Compound	Space group	Method	Result
Ag<sub>2</sub>MnSnTe<sub>4</sub>	Pmn2<sub>1</sub>	r2SCAN+rVV10	electric field gradient V<sub>zz</sub> at Sn 1.58 ×10²¹ V/m²; asymmetry parameter of the electric field gradient at Sn 0.71
Ca<sub>4</sub>Al<sub>3</sub>CrSiBO<sub>14</sub>	P1	r2SCAN+U	electric field gradient V<sub>zz</sub> at B -1.10 ×10²¹ V/m²; asymmetry parameter of the electric field gradient at B 0.77; size of the B NMR quadrupolar coupling C<sub>Q</sub> 1.08 MHz; maximum boron nuclear quadrupole resonance (NQR) frequency 0.589 MHz
Ce<sub>5</sub>Zr<sub>2</sub>O<sub>12</sub>	C2/m	r2SCAN+U	electric field gradient V<sub>zz</sub> at Zr 4.77 ×10²¹ V/m²; asymmetry parameter of the electric field gradient at Zr 0.21; size of the Zr NMR quadrupolar coupling C<sub>Q</sub> 20.3 MHz; maximum zirconium nuclear quadrupole resonance (NQR) frequency 6.03 MHz
C<sub>10</sub>H<sub>22</sub>Cl<sub>4</sub>Se<sub>2</sub>Sn	C2/c	r2SCAN+rVV10	electric field gradient V<sub>zz</sub> at Sn -1.49 ×10²¹ V/m²; asymmetry parameter of the electric field gradient at Sn 0.97; electric field gradient V<sub>zz</sub> at Se -29.4 ×10²¹ V/m²; asymmetry parameter of the electric field gradient at Se 0.84
RhGa	P2<sub>1</sub>3	r2SCAN meta-GGA	electric field gradient V<sub>zz</sub> at Rh 6.27 ×10²¹ V/m²; asymmetry parameter of the electric field gradient at Rh 0.00; electric field gradient V<sub>zz</sub> at Ga -5.98 ×10²¹ V/m²; asymmetry parameter of the electric field gradient at Ga 0.00; size of the Ga NMR quadrupolar coupling C<sub>Q</sub> 24.7 MHz; maximum gallium nuclear quadrupole resonance (NQR) frequency 12.4 MHz
La<sub>3</sub>Cu<sub>3</sub>In	Cmcm	r2SCAN meta-GGA	electric field gradient V<sub>zz</sub> at In -3.03 ×10²¹ V/m²; asymmetry parameter of the electric field gradient at In 0.44; size of the In NMR quadrupolar coupling C<sub>Q</sub> 56.6 MHz; maximum indium nuclear quadrupole resonance (NQR) frequency 9.29 MHz
CoPdO<sub>4</sub>	P2<sub>1</sub>/c	r2SCAN+U	electric field gradient V<sub>zz</sub> at Co -5.23 ×10²¹ V/m²; asymmetry parameter of the electric field gradient at Co 0.08; size of the Co NMR quadrupolar coupling C<sub>Q</sub> 53.1 MHz; maximum cobalt nuclear quadrupole resonance (NQR) frequency 11.4 MHz
HfFe<sub>4</sub>Zn<sub>8</sub>	I4/mmm	r2SCAN meta-GGA	electric field gradient V<sub>zz</sub> at Hf 16.0 ×10²¹ V/m²; asymmetry parameter of the electric field gradient at Hf 0.00; size of the Hf NMR quadrupolar coupling C<sub>Q</sub> 1308 MHz; maximum hafnium nuclear quadrupole resonance (NQR) frequency 280 MHz; electric field gradient V<sub>zz</sub> at Fe -8.58 ×10²¹ V/m²; asymmetry parameter of the electric field gradient at Fe 0.60
Cu<sub>6</sub>Au<sub>2</sub>Ge	P2/m	r2SCAN meta-GGA	electric field gradient V<sub>zz</sub> at Ge 9.50 ×10²¹ V/m²; asymmetry parameter of the electric field gradient at Ge 0.86; size of the Ge NMR quadrupolar coupling C<sub>Q</sub> 45.0 MHz; maximum germanium nuclear quadrupole resonance (NQR) frequency 7.03 MHz
In<sub>8</sub>GaBi<sub>2</sub>	C2/m	r2SCAN meta-GGA	electric field gradient V<sub>zz</sub> at Ga 7.21 ×10²¹ V/m²; asymmetry parameter of the electric field gradient at Ga 0.05; size of the Ga NMR quadrupolar coupling C<sub>Q</sub> 29.8 MHz; maximum gallium nuclear quadrupole resonance (NQR) frequency 14.9 MHz; electric field gradient V<sub>zz</sub> at Bi -14.5 ×10²¹ V/m²; asymmetry parameter of the electric field gradient at Bi 0.96
TaNbMo	I4mm	r2SCAN meta-GGA	electric field gradient V<sub>zz</sub> at Ta 1.67 ×10²¹ V/m²; asymmetry parameter of the electric field gradient at Ta 0.00; size of the Ta NMR quadrupolar coupling C<sub>Q</sub> 128 MHz; maximum tantalum nuclear quadrupole resonance (NQR) frequency 27.4 MHz; electric field gradient V<sub>zz</sub> at Nb -0.74 ×10²¹ V/m²; asymmetry parameter of the electric field gradient at Nb 0.00
ScCuGa<sub>2</sub>	Cmcm	r2SCAN meta-GGA	electric field gradient V<sub>zz</sub> at Sc 2.02 ×10²¹ V/m²; asymmetry parameter of the electric field gradient at Sc 0.35; size of the Sc NMR quadrupolar coupling C<sub>Q</sub> 10.8 MHz; maximum scandium nuclear quadrupole resonance (NQR) frequency 2.28 MHz; electric field gradient V<sub>zz</sub> at Cu 1.61 ×10²¹ V/m²; asymmetry parameter of the electric field gradient at Cu 0.81